(100)-oriented ε-NTi2 surface, 12.3 Å film by PET-OMAD-S (machine-learned potential) -> surface formation energy 2.54 J m⁻²
(001)-oriented monoclinic GaInO3 surface [C2/m], 11.8 Å film by TPSS (remark: doubtful: it includes the strain energy of another functional's geometry) -> surface formation energy 1.37 J m⁻²
(11-20)-oriented ordered In0.5Al0.5N surface [P3m1], 6.6 Å film by DFT-PBE (remark: doubtful: it includes the strain energy of another functional's geometry) -> surface formation energy 1.32 J m⁻²
(100)-oriented β-Bi2Pd surface, 5.0 Å film by DFT-r2SCAN (remark: doubtful: it includes the strain energy of another functional's geometry) -> surface formation energy 0.60 J m⁻²